First-principles data

When Y3Sc2AlN6 (space group P3m1) is calculated with DFT (PBEsol), the E_form is -1.71 eV per atom.
We ran PET-MAD-S 1.6 (machine-learned potential) on Ba4 Cl1 F7 (space group Pm) and found that its E_form is -3.98 eV per atom.
When In2Al3PAs4 (space group I-4m2) is calculated with DFT (r2SCAN), the E_form is -0.53 eV per atom.
We ran DFT (LDA) on titanium(IV) nitride (Ti3N4) (space group R-3m) and found that its E_form is -1.93 eV per atom.
When Cd5 S4 Te1 (space group P3m1) is calculated with MACE-MPA-0 (machine-learned potential), the E_form is -0.59 eV per atom.
We ran hybrid DFT (HSE06) on Ba1 Cs2 Sn2 Te4 (space group C2/m) and found that its E_form is -1.02 eV per atom.
We ran DFT (LDA) on Hg3SSe2 (space group P3m1) and found that its E_form is -0.20 eV per atom.
We ran PET-OMat-S (machine-learned potential) on Co4 Ge4 Hf1 Zr1 (space group Cmmm) and found that its E_form is -0.44 eV per atom.
We ran DFT (r2SCAN) on Hf1 N2 Ti2 Zr1 (space group Pm) and found that its E_form is -1.37 eV per atom.
When Y1 Zr3 (space group Pmm2) is calculated with DFT (LDA) (remark: doubtful: it includes the strain energy of another functional's geometry), the E_form is 0.09 eV per atom.
When Ge1 Ru2 Ti1 (space group P4/mmm) is calculated with DFT (PBEsol), the E_form is -0.65 eV per atom.
We ran DFT (PBEsol) on TiNb2Mo2N5 (space group P3m1) and found that its E_form is -1.08 eV per atom.
We ran DFT (r2SCAN) on Na2S2O5 (space group P21/m) and found that its E_form is -1.63 eV per atom. In the lab, Na2S2O5 (P21/c) shows a formation enthalpy of -347.4 kcal/mol, or -1.674 eV/atom.
We ran DFT (LDA) on Pb6 S3 Se2 Te1 (space group C2/m) (remark: doubtful: it includes the strain energy of another functional's geometry) and found that its E_form is -0.51 eV per atom.
We ran hybrid DFT (HSE06) on MgNb2Ir3 (space group P4/mmm) and found that its E_form is -0.60 eV per atom.
We ran r²SCAN+rVV10 on Cd1 Ga2 S3 Se1 (space group P1) and found that its E_form is -0.86 eV per atom.